Computed values

Crystal & Symmetry & Case & Functional & Remark & Result \\
\hline
SnS2-supported SnSSe layer (S-Sn-Se upward) in AbC CaB registry & - & stacking written from the bottom layer up, anion sites capitalized, lattice mismatch fully accommodated by strain & HSE06-D3(BJ) on r2SCAN+rVV10 geometries & not checked against measurements; sensitive to the layer spacing, which this method didn't relax & ΔE_stack vs. AbC AbC 119.55 meV per unit cell \\
adsorbate-free Pt(111) & - & surface Pt atom (bonded to 9 Pt, and to Zn of the adsorbate; level with the adsorbate-free surface's top heavy atom; one of 3 alike) beside the adsorbed product of the step ZnEt2 → ZnEt* + Et*, θ = 0.94 nm⁻² & r2SCAN+rVV10 & the program warned about the relaxation's electronic state; the product may have lower forms & minimum bond distance r_min(Pt–Pt) 2.75 Å; upper end of the Pt–Pt bond-length range 2.83 Å; distance from surface Pt to the bonded Zn atom of the adsorbate 2.58 Å \\
non-crystalline In-Ga oxide of metal composition In:Ga = 1:1 & - & O atom (bonded to 2 In and 1 Ga; 2.98 Å from the defect) at an O vacancy (charge +2; the missing O was bonded to 1 In and 2 Ga; nearest metals Ga at 2.1 Å, In at 2.3 Å, Ga at 2.4 Å, Ga at 3.0 Å and In at 3.5 Å) & LAK on r2SCAN geometries & such values missed their lab check; a learned potential made the glass & ¹⁷O quadrupolar coupling constant C_Q 5.00 MHz \\
4H-silicon carbide & P63mc & pair made of silicon on the carbon site and a vanadium atom occupying a silicon lattice site, most stable configuration of each charge state & HSE06 & not checked against measurements & minimum eigenvalue of the elastic dipole tensor P(q = -1), electron chemical potential at the VBM (positive for a defect that expands the host) 20.3 eV; elastic dipole tensor, middle principal component, q = -1, E_F at VBM, positive if the defect expands the lattice 29.6 eV; largest principal elastic dipole component, q = -1, Fermi level referenced to and set at the VBM (positive sign for lattice dilation) 29.6 eV \\
beta-silicon nitride & - & silicon–titanium complex (Si_N–Ti_Si), charge 0, spin 1/2, on the N site with 3 Si at a mean 1.73 Å, about Cs symmetry, nucleus: Si with 3 N at 1.78 to 1.79 Å, 2.5 Å from the atom with the most spin & HSE06 & the isotropic part lacks core polarization & eigenvalue of A(²⁹Si) closest to zero 71.5 MHz; ²⁹Si principal hyperfine coupling constant (intermediate in magnitude) 71.7 MHz; ²⁹Si A-tensor eigenvalue of greatest magnitude 77.2 MHz \\
amorphous In-Ga-Zn oxide (In:Ga:Zn = 5:1:6) & - & O atom (bonded to 1 In and 3 Zn; 3.94 Å from the defect) at interstitial H (charge -1; as H on metal; nearest metals Zn at 1.6 Å, In at 2.0 Å, Zn at 2.4 Å, Zn at 2.6 Å and Zn at 3.2 Å) & r2SCAN & such values missed their lab check; a learned potential made the glass; usually not the lowest form at this charge; includes a lasting rearrangement of the glass & ¹⁷O quadrupolar coupling constant C_Q 2.49 MHz; EFG asymmetry parameter η 0.45 \\
erbium-doped ZrO2, antipolar orthorhombic phase (Pbca), 6.25% of cation sites doped, 1.56% of oxygen sites vacant as compensation & - & in-plane cell vectors of the polar phase's (001) plane scaled by 0% biaxial strain, own orientation of lowest energy, one special quasi-random Zr30Er2O63 cell & LDA & not checked against measurements; 4f levels left out & computed band-gap energy (counting any defect levels) 3.4 eV \\
adsorbate-free Cu(111) & - & Cl atom (bonded to Al; Cl-Al 2.08 Å) of intact adsorbed Al2Cl6, θ = 1.14 nm⁻² & RPBE ΔSCF on r2SCAN+rVV10 geometries & not checked against measurements; partly dissociated, with a bond stretched by over 18%; at best metastable, as a reacted form is lower; the hole is probably overscreened in this small cell; a charge-transfer final state, so the main line may lie higher & Cl 2p3/2 binding energy shift relative to Cl bonded to Al in gas-phase Al2Cl6 (work function of the adsorbate-free surface added) -2.07 eV \\